Simulation summary

## free-standing (001) slab of polar orthorhombic (Pca21) HfO2 with 6 cation layers, polar axis c, 1×2 cell, with 2 × (OH⁻ added on the positive face and H⁺ added on the negative face), doped with 1 Al for Hf and 1 F for O per 52 Å² cell, dopants in the outermost cation layer at the polarization's positive face
r2SCAN on r2SCAN+rVV10 geometries results
remark: not checked against measurements; sensitive to the arrangement of H
change in E_vac(positive polar face) − E_vac(negative polar face) due to doping: -0.10 eV